single Cu adatom on the Al(111) surface whose outermost layer is one-quarter Ni / transition-state theory on PBEsol (remark: not checked against measurements; a lower route may have been missed; the adatom is metastable, as it's lower once it enters or rearranges the surface; the clean slab's structure differs between functionals; the added element's arrangement is assumed; the prefactor is assumed, and may be tenfold off) / site-to-site jump frequency per path along the second-easiest direction at 25 °C: 1e-15 s⁻¹ / site-to-site jump frequency per path along the second-easiest direction at 100 °C: 5e-10 s⁻¹ / site-to-site jump frequency per path along the second-easiest direction at 250 °C: 0.0016 s⁻¹ / site-to-site jump frequency per path along the second-easiest direction at 400 °C: 7.0 s⁻¹